Computed values

When aluminum-site nickel (NiAl) in sapphire (aluminum(III) oxide) (charge -1, spin 1, about C3 symmetry, nucleus: Al with 6 O at 1.83 to 2.01 Å, 2.76 Å from the atom with the most spin, mean of 3 alike) is calculated with HSE, the quadrupole coupling eQVzz/h of ²⁷Al is 1.70 MHz, the field-gradient asymmetry η is 0.48 and the net spin on the atom (in its Voronoi cell) is -0.001 electrons.